## inward migration of oxygen at the Co/Si-terminated (110) surface of CoSi2, oxygen coverage 1.2 nm⁻², from the most favorable site on the surface to the most favorable one at most 2.15 Å beneath it
BEEF-vdW on rescaled rev-vdW-DF2 geometries results
remark: not checked against measurements; a lower route may have been missed
overall barrier (without zero-point energy): 3.42 eV

## NH2/NH-terminated β-Si3N4(0001) (6.0 NH2 nm⁻², 6.0 NH nm⁻²), reaction CoCp(CO)2 → Co(C5H5)(CO)* + CO (neutral ligand's displacement), A = 1.50 nm² per surface cell
rev-vdW-DF2//r2SCAN+rVV10 results
remark: not checked against measurements; a spin crossing wasn't calculated
overall barrier (largest rise from any state to a later one, desorption included): 1.51 eV

## OH-terminated amorphous InGaZnO4 (6.9 OH/nm²), reaction O-H* + O-WCl4* → (O)2WCl3* + HCl (later ligand exchange; following O-H* + WCl5 → O-WCl4* + HCl; the grafted W is bonded to one O and one OH of the surface), A = 1.16 nm² per surface cell
RPBE//r2SCAN+rVV10 results
remark: r2SCAN+rVV10 missed its lab check on barriers; charge probably enters the slab's conduction band, so it's sensitive to the k-mesh and method; may be largely strain; one patch of a glass that a learned potential made; other bonds change too; the reference surface relaxed to a lower form; the saddle covers only part of the step; the starting fragment isn't quite the equation's
overall barrier (largest rise from any state to a later one, desorption included): 0.28 eV

## hydroxylated hexagonal La2O3(0001), with 10.0 OH per nm², reaction OH* + AcOH → OAc* + H2O (surface group's replacement), 1.20 nm² cell
ωB97M-V//r2SCAN+rVV10 results
remark: not checked against measurements; no saddle was found; the product isn't quite the equation's
overall barrier (largest rise from any state to a later one, desorption included): 0.30 eV

## H-covered GaP(001)-2×2, reaction Ga(C2H5)3(g) + H* → Ga(C2H5)2* + C2H6(g) (exchange with a surface group; the molecule's C atom bonds to the surface group's H atom, and the rest of the molecule stays on the surface) at a surface P atom, one H on each dimer, 1.18 nm² cell
RPBE//r2SCAN+rVV10 results
remark: not checked against measurements; includes a rearrangement after desorption
overall barrier (largest rise from any state to a later one, desorption included): 0.95 eV

## fluorine-passivated β-Ga2O3(010) with 11.6 fluorine atoms per nm², ligand transfer F* + SiCl(CH3)3 → Cl* + SiF(CH3)3, which hands Cl to a top Ga atom (originally bonded to 3 F and 2 O), surface area of 1.37 nm² per cell
rev-vdW-DF2//r2SCAN+rVV10 results
remark: r2SCAN+rVV10 missed its lab check on barriers; a more strongly bound state lies off this path; the surface is metastable, as it has a lower form
overall barrier (largest rise from any state to a later one, desorption included): 0.68 eV

## fluorinated In2O3(111) surface of the bixbyite phase at a F coverage of 3.4 nm⁻², ligand transfer F* + Ga(NMe2)3 → NMe2* + GaF(NMe2)2, which hands NMe2 to a top In atom (originally bonded to 3 O and 3 F), surface area of 1.78 nm² per cell
HSE06-D3(BJ)//r2SCAN+rVV10 results
remark: r2SCAN+rVV10 missed its lab check on barriers; a higher saddle may lie on the way; its electronic state is in doubt; the product has a lower form; the reagent may bind far more strongly at the surface's O
overall barrier (largest rise from any state to a later one, desorption included): 4.45 eV

## amorphous SiO2 with 2.1 OSiMe3 and 2.1 OH per nm², etch step (*O)3Si(OSi(CH3)3) + HF(g) + NH3(g) → (*O)2SiF(OSi(CH3)3) + *OH + NH3(g) (HF breaking the Si-O back bond, with NH3 as the proton's relay), at the Si that starts bonded to O at 1.59, O at 1.61, O at 1.65 and O at 1.65 Å, whose 1.61 Å bond breaks, 1.45 nm² cell
HSE06-D3(BJ)//r2SCAN+rVV10 with a ωB97M-V cluster correction results
remark: r2SCAN+rVV10 missed its lab check on barriers; a better way to the gas may need less; one patch of a glass that a learned potential made; one site of one small amorphous model
overall barrier (largest rise from any state to a later one, desorption included): 1.21 eV

## bulkward diffusion of N at Co(0001) (ferromagnetic), θ_N = 10.5 nm⁻² (5 atoms/cell), least-bound atom, IS: lowest subsurface minimum at depth ≤ 2.15 Å, FS: lowest minimum at depth 2.15–4.3 Å, rest of the adlayer still adsorbed
rev-vdW-DF2 results
remark: not checked against measurements; metastable, as a structure with another adatom moved lies lower
overall barrier (without zero-point energy): 1.34 eV
zero-point correction to the barrier: -0.01 eV
rate prefactor (300 °C): 6.8e+12 s⁻¹

## outward diffusion of B at the stepped Ir(211) surface, 1.4 B atoms/nm², from its most stable site 2.15 to 4.3 Å deep to that up to 2.15 Å deep
r2SCAN+rVV10 on rescaled rev-vdW-DF2 geometries results
remark: not checked against measurements
overall barrier (without zero-point energy): 1.68 eV

## N diffusion into the Si-terminated (112) surface of tetragonal WSi2, weakest-bound atom of a 9.7 atoms/nm² N adlayer (8 per supercell), from its preferred adsorption site to its preferred subsurface site in the top 2.15 Å, others still adsorbed
rev-vdW-DF2 results
remark: not checked against measurements; the layer reconstructs the surface, and other reconstructions may be lower; metastable, as a structure with one of the layer's atoms under the surface lies lower; the highest saddle may be that of a move along the surface
overall barrier (without zero-point energy): 1.38 eV
zero-point correction to the barrier: -0.05 eV
rate prefactor (300 °C): 1.1e+13 s⁻¹

## clean (001)-oriented slab of monoclinic WO3, etch step *W + *OH + HCl(g) → *W-Cl + H2O(g) (HCl turning OH into H2O; once the site has reacted with 1 HCl), surface area of 1.08 nm² per cell
r2SCAN+rVV10 results
remark: not checked against measurements; a better way to the gas may need less; no saddle was found; the barrier from the intact adsorbed state is unknown
overall barrier (largest rise from any state to a later one, desorption included): 2.30 eV

## O in-diffusion at the Mo/Si-terminated tetragonal MoSi2(110) surface, 1.9 O/nm², most stable site at depth ≤ 2.15 Å → most stable site at 2.15–4.3 Å depth
BEEF-vdW on rescaled rev-vdW-DF2 geometries results
remark: not checked against measurements; a host atom moved far off its site
overall barrier (without zero-point energy): 2.58 eV

## Ge(111), with one H on each top Ge atom, etch step (*Ge)SiCl3 + Cl(g) → *Ge• + SiCl4(g) (Cl• breaking the last Si-Ge back bond, from the Si side), 1.25 nm² cell
RPBE//r2SCAN+rVV10 results
remark: r2SCAN+rVV10 missed its lab check on barriers; its electronic state is in doubt; no saddle was found; semilocal DFT tends to lower or remove radicals' barriers
overall barrier (largest rise from any state to a later one, desorption included): 0.00 eV

## (110)-oriented InP with a clean surface, etch step *In + *PH2 + HBr(g) → *In-Br + PH3(g) (HBr turning PH2 into PH3; once the site has reacted with 2 HBr), surface area of 1.47 nm² per cell
HSE06-D3(BJ)//r2SCAN+rVV10 results
remark: not checked against measurements; a better way to the gas may need less; a lower path may exist; the reference surface relaxed to a lower form
overall barrier (largest rise from any state to a later one, desorption included): 1.34 eV

## hydroxylated α-Al2O3(0001), with 15.3 bridging OH per nm², reaction O-H* + Nb(OEt)5 → O-Nb(OEt)4* + EtOH (first ligand exchange), 1.37 nm² cell
RPBE//r2SCAN+rVV10 results
remark: r2SCAN+rVV10 missed its lab check on barriers; the path ends above the lowest product, and the step's own rise may be far lower
overall barrier (largest rise from any state to a later one, desorption included): 1.17 eV

## B diffusion toward the bulk at the Rh(110) surface, 1.6 B/nm², most stable site at depth ≤ 2.15 Å → most stable site at 2.15–4.3 Å depth
rev-vdW-DF2 results
remark: not checked against measurements; a host atom moved far off its site
overall barrier (without zero-point energy): 2.11 eV
zero-point correction to the barrier: 0 eV
rate prefactor (300 °C): 4.6e+12 s⁻¹

## fluorinated wurtzite ZnO(0001), with 5.6 bridging F per nm², etch step *ZnF2 + *O + HF(g) + H2O(g) → *ZnF2-F + *O-H + H2O(g), where F is shared with Zn and Zn (HF splitting its H-F bond over ZnF2 and O, with H2O as the proton's relay), 1.08 nm² cell
r2SCAN+rVV10 results
remark: not checked against measurements; a higher saddle may lie on the way; other bonds change too; the barrier may be largely the molecule's release from another site; the polar slab has an unscreened field
overall barrier (largest rise from any state to a later one, desorption included): 1.29 eV

## F ingress at the Si-terminated (021) face of ZrSi2, axes c < a < b, 4.9×10¹⁴ F atoms/cm² adlayer (3 per cell), weakest-bound atom, others on the surface, most stable surface site → most stable site ≤ 2.58 Å deep
r2SCAN+rVV10 on rescaled rev-vdW-DF2 geometries results
remark: not checked against measurements; the saddle leads to a state with another adatom moved
overall barrier (without zero-point energy): 3.59 eV

## monoclinic ZrO2(001) hydroxylated to 7.5 bridging OH/nm², reaction O-H* + O-Ta(NMe2)4* → (O)2Ta(NMe2)3* + HNMe2 (later ligand exchange; following O-H* + Ta(NMe2)5 → O-Ta(NMe2)4* + HNMe2; the grafted Ta is bonded to two O of the surface), in-plane supercell area of 1.07 nm²
HSE06-D3(BJ)//r2SCAN+rVV10 results
remark: r2SCAN+rVV10 missed its lab check on barriers; other bonds change too
overall barrier (largest rise from any state to a later one, desorption included): 0.57 eV

## out-diffusion of carbon at the (0001) face of titanium, absorbed C (up to 2.15 Å deep) to adsorbed, each in its lowest-energy site, 1.9 atoms/nm²
r2SCAN+rVV10 on rescaled rev-vdW-DF2 geometries results
remark: the same calculation in rev-vdW-DF2 missed its lab check; magnetic, but relaxed without spin
overall barrier (without zero-point energy): 0.92 eV

## amorphous AlOF, ligand transfer F* + AlCl2(CH3) → Cl* + AlFCl(CH3), which hands Cl to a top Al atom (originally bonded to 4 F and 2 O), 1.39 nm² cell
HSE06-D3(BJ)//r2SCAN+rVV10 results
remark: r2SCAN+rVV10 missed its lab check on barriers; a lower path may exist; a more strongly bound state lies off this path; one site of one small amorphous model; the barrier may be largely the molecule's release from another site; the starting site has a lower form
overall barrier (largest rise from any state to a later one, desorption included): 1.74 eV

## inward migration of boron at the Al/Rh-terminated (110) surface of RhAl, boron coverage 1.3 nm⁻², from the most favorable site on the surface to the most favorable one at most 2.15 Å beneath it
RPBE on rescaled rev-vdW-DF2 geometries results
remark: not checked against measurements; run without spin, though it may be magnetic
overall barrier (without zero-point energy): 0.87 eV

## CuCl(110), ligand transfer Cl* + Hdmae → dmae* + HCl (dmae = 2-dimethylaminoethoxide), which hands dmae to a top Cu atom (originally bonded to 3 Cl), surface area of 1.60 nm² per cell
RPBE//r2SCAN+rVV10 results
remark: r2SCAN+rVV10 missed its lab check on barriers; a bond has opened before the start, over an unknown barrier; a lower path may exist; other bonds change too; the product has a lower form; the saddle may be that of another motion; the whole slab distorted, so it may not be the real surface
overall barrier (largest rise from any state to a later one, desorption included): 2.09 eV

## outdiffusion of atomic phosphorus at the silicon/titanium-terminated Ti5Si3(0001) surface, P areal density 2.1 nm⁻², from the energetically preferred site 2.15–4.3 Å below the surface to that in the top 2.15 Å
r2SCAN+rVV10 on rescaled rev-vdW-DF2 geometries results
remark: not checked against measurements; the slab may have a lower magnetic state
overall barrier (without zero-point energy): 3.62 eV

## outward transport of hydrogen atoms at the Al3Ti (110) facet terminated by aluminum, most weakly bound atom of a 10.0 atoms/nm² H adlayer (7 per cell), the rest remaining adsorbed, from its most stable site at a depth of 2.15–5 Å to its most stable subsurface site within 2.15 Å of the surface
RPBE on rescaled rev-vdW-DF2 geometries results
remark: not checked against measurements
overall barrier (without zero-point energy): 0.92 eV

## outdiffusion of atomic fluorine at the nickel/silicon-terminated NiSi(111) surface, axes b < a < c, weakest-bound atom of a 10.4 F atoms/nm² adlayer (8 per cell), rest left on the surface, from its most stable site within 2.15 Å below the surface to its most stable surface site
rev-vdW-DF2 results
remark: not checked against measurements; metastable, as a structure with another adatom moved lies lower; the saddle leads to a state with another adatom moved
overall barrier (without zero-point energy): 0.16 eV
zero-point correction to the barrier: -0.02 eV

## N diffusion toward the bulk at the Ru(10-11) surface, 1.5 N/nm², most stable site at depth ≤ 2.15 Å → most stable site at 2.15–4.3 Å depth
rev-vdW-DF2 results
remark: this method missed its lab check
overall barrier (without zero-point energy): 1.83 eV
zero-point correction to the barrier: -0.02 eV
rate prefactor (300 °C): 8e+12 s⁻¹

## inward hopping of Cl atoms at the Al-terminated (001) facet of θ-CuAl2, 1.4 Cl/nm², most stable site at depth ≤ 2.15 Å → most stable site at 2.15–5 Å depth
rev-vdW-DF2 results
remark: not checked against measurements
overall barrier (without zero-point energy): 0.65 eV
zero-point correction to the barrier: -0.01 eV
rate prefactor (300 °C): 3.9e+12 s⁻¹

## alpha-AlF3 (01-12) slab with one surplus AlF3 formula unit on the surface, ligand transfer F* + AlCl3 → Cl* + AlFCl2, which hands Cl to the added Al atom (originally bonded to 5 F), surface area of 1.92 nm² per cell
ωB97M-V//r2SCAN+rVV10 results
remark: r2SCAN+rVV10 missed its lab check on barriers; a higher saddle may lie on the way; a lower path may exist; a more strongly bound state lies off this path; the barrier may be largely the molecule's release from another site
overall barrier (largest rise from any state to a later one, desorption included): 2.52 eV

## inward migration of phosphorus at the Si/Ti-terminated (210) surface of TiSi, axes b < c < a, 1.0 P atoms/nm², from its most stable site on the surface to that up to 2.15 Å deep
rev-vdW-DF2 results
remark: not checked against measurements; a lower route may have been missed; the saddle leads to a state with a displaced host atom
overall barrier (without zero-point energy): 2.86 eV
zero-point correction to the barrier: 0 eV
rate prefactor (300 °C): 2.6e+12 s⁻¹

## outward N transport at the C49-TiSi2(021) surface terminated by Si, axes a < c < b, the most weakly bound atom of an adsorbed layer of 9.8 N atoms/nm² (8 per cell), with the others left on the surface, from its most stable site up to 2.37 Å deep to that on the surface
r2SCAN+rVV10 on rescaled rev-vdW-DF2 geometries results
remark: not checked against measurements; the real surface would probably be partly covered by its own adatoms; the layer reconstructs the surface, and other reconstructions may be lower; a whole plane shifted sideways, so it may depend on the slab's size; a lower route may have been missed; the highest saddle may be that of a move along the surface
overall barrier (without zero-point energy): 0.71 eV